First-principles data

hexagonal B2Mg by vdW-DF-cx → density of states within about 0.4 eV of the Fermi energy 0.230 states/eV per atom